MgCd2STeSe (C2/c) | SCAN (remark: doubtful: it includes the strain energy of another functional's geometry) | formation energy referenced to the Immm phases of MgCd2SSe2 and MgCd2STe2 7.903 meV atom⁻¹